DFT results

| formula | space group | case | functional | remark | result |
|---|---|---|---|---|---|
| Ga8Si3GeO4 | C2 | - | r2SCAN meta-GGA | - | shortest Ga nearest-neighbour distance 2.070 Å; longest Ga–neighbour distance in the first coordination sphere 2.084 Å |
| In9GaPb2 | P4/mmm | +1% biaxial strain in the (010) plane | r2SCAN meta-GGA | doubtful: the k-mesh, or the interpolation on it, may be too coarse | shortest Ga nearest-neighbour distance 3.152 Å; longest Ga–neighbour distance in the first coordination sphere 3.590 Å; strain perpendicular to the (010) plane -1.194 % |
| Ga7AlN4P4 | P3m1 | +2.25% [0001]/[11-20] shear strain | r2SCAN meta-GGA | doubtful: the differences between the cells may be largely numerical noise or rounding | shortest Ga nearest-neighbour distance 1.942 Å; longest Ga–neighbour distance in the first coordination sphere 2.356 Å |
| SrGaTaO5 | C2/c | - | HSE06 hybrid DFT | - | shortest Ga nearest-neighbour distance 1.842 Å; longest Ga–neighbour distance in the first coordination sphere 1.845 Å |
| Ga2SiSe | I-42d | +4.5% [100]/[001] shear strain | HSE06 hybrid DFT | doubtful: two programs disagree under PBEsol | shortest Ga nearest-neighbour distance 2.372 Å |
| β-Ga2Se3 | - | - | r2SCAN meta-GGA | - | shortest Ga nearest-neighbour distance 2.337 Å; longest Ga–neighbour distance in the first coordination sphere 2.470 Å |
| Ga2STe2 | Imm2 | +1.5% equibiaxial strain in (100), other strain components zero | HSE06 hybrid DFT | doubtful: two programs disagree under PBEsol | shortest Ga nearest-neighbour distance 2.233 Å; longest Ga–neighbour distance in the first coordination sphere 2.233 Å |
| ZnGa2S2TeSe | P1 | - | HSE06 hybrid DFT | doubtful: two programs disagree under PBEsol | shortest Ga nearest-neighbour distance 2.300 Å |
| InGa3Te2Se2 | Cm | - | HSE06+D3 | - | shortest Ga nearest-neighbour distance 2.480 Å; longest Ga–neighbour distance in the first coordination sphere 2.628 Å |